Simulation summary

Within MACE-MPA-0 (machine-learned potential), O8 Si2 Sn1 Ti1 (space group P3) (P3-ordered, unlike-pair fraction 88%) is found to have an energy per atom referenced to the P3-ordered phase with 25% unlike pairs of -18.05 meV atom⁻¹.